Calculated properties

According to DFT (r2SCAN), CuCl [Pa3̄] has a mean Bader charge (Cu) of 0.63 e and a mean Bader charge (Cl) of -0.63 e.

According to DFT (r2SCAN), CaAg₂Ge₂ [P4/nmm] has an interband ε2 (0.5 eV) of 95, an interband ε2 (0.75 eV) of 43, an interband ε2 (1 eV) of 44, an interband ε2 (1.25 eV) of 17, an interband ε2 (1.5 eV) of 13 and an interband ε2 (2 eV) of 6.3.

According to r2SCAN+rVV10, CsGdSe4 [P4/nbm] has a quadrupole coupling size (Gd) of 100 MHz, a highest NQR line (Gd) of 50.1 MHz, a field gradient Vzz (Se) of 54.7 ×10²¹ V/m² and a field gradient's asymmetry (Se) of 0.09.

At the DFT (r2SCAN) level, Ba₅Al₅Pb [P6̄m2] (remark: metallic, and in good metals electrons carry most of the heat) shows an electronic thermal conductivity by Wiedemann Franz at 300 K of 9.0 W/(m K), a bulk over shear modulus of 1.55, a longitudinal sound speed of 3.51 km/s, a transverse sound speed of 2.07 km/s, a mean sound speed of 2.29 km/s, a Debye temperature of 213 K and a minimum lattice thermal conductivity of 0.42 W/(m K).

According to r2SCAN shifted to the HSE06 gap + spin-orbit coupling, CsNaTlBr₃ [P2₁/m] has a refractive index at long wavelengths of 1.89, an electronic permittivity of 3.57, a refractive index at 589 nm of 1.96, a birefringence at long wavelengths of 0.077, a birefringence at 589 nm of 0.092 and a Abbe number of 17.

At the DFT (r2SCAN) level, Ti7Zn2In3 [Fmmm] shows an electrons per atom (filled shells, In 5p) of 2.8 and a band centre from the Fermi level (filled shells, In 5p) of -2.94 eV.

Experiment gives FePd3 (Cu3Au type (L1_2), Pm-3m) a saturation moment per atom of 0.975 μB. According to DFT (r2SCAN), FePd₃ [R3̄m] has a net magnetic moment of 1.02 μB/atom.

According to r2SCAN+rVV10, Cs₄AgAuBr₂ [I4/mmm] has an energy above hull of 115 meV/atom, a cohesive energy of 2.63 eV/atom, a density of 4.35 g/cm³ and a formation energy with spin-orbit coupling of -0.981 eV/atom.

At the DFT (r2SCAN) level, V₅Cr₃ [P4/mmm] shows a resistivity times mean free path along worst axis of 9.04 ×10⁻¹⁶ Ω m² and a spin polarisation of current of -26 %.

According to DFT (r2SCAN), SrRuIrSn₂ [P4/nmm] has a quadrupole coupling size (Ru) of 75.9 MHz and a highest NQR line (Ru) of 22.8 MHz.

At the r2SCAN+rVV10 level, SrCaSn2P2 [P4mm] shows a nearest neighbours (Sn–P) of 2.45 Å, a nearest neighbours (Ca–P) of 2.92 Å and a nearest neighbours (Sr–P) of 3.00 Å.

According to DFT (r2SCAN), Tl3Sc2PuS6 [C2/m] has a calculated band gap of 0.92 eV.